We ran r²SCAN on In2AsP(110) with a Mg overlayer and found that its γ_int is -0.57 J m⁻².